Simulation summary

[r2SCAN] a-InGaZnO4 (cooling rate 3 K/ps), O atom (bonded to 1 In, 1 Ga and 1 Zn; to 1 In, 2 Ga and 1 Zn without the defect; 2.71 Å from the defect) at interstitial H (charge -1; as a hydroxyl; nearest metals Ga at 2.4 Å, Ga at 2.5 Å, Zn at 2.5 Å, Ga at 2.6 Å and In at 2.7 Å) (remark: not checked against measurements; a learned potential made the glass; metals trap two of the electrons, and in HSE06 such forms are almost never as stable as charge +1; includes a lasting rearrangement of the glass; without the cell's charged background, about 0.2 eV higher per unit of positive charge; with the core hole its sign may differ): initial-state contribution to the O 1s binding energy shift from the average over O atoms in the defect-free film = 0.15 eV, defect-induced initial-state shift in the O 1s binding energy of the same atom = -0.32 eV